a Ga dangling bond (backed by two As and one O) near the interface of Al2O3 on Ga-terminated GaAs(001), 0.7 Å into the GaAs from interface 1, the upper cation-terminated (001) face of GaAs against Al2O3 | HSE06 (remark: one site in one model; shallow levels aren't counted) | stable charge with the Fermi level at the VBM of GaAs 1 e | stable charge with the Fermi level at the CBM of GaAs -1 e
near-interface As dangling bond back-bonded to three Ga atoms in HfO₂/GaAs(110), 1.1 Å into the GaAs from interface 2, the lower (110) face of GaAs against HfO2 | HSE06 (remark: one site in one model; shallow levels aren't counted) | stable charge with the Fermi level at the VBM of GaAs 0.00 e | stable charge with the Fermi level at the CBM of GaAs -1 e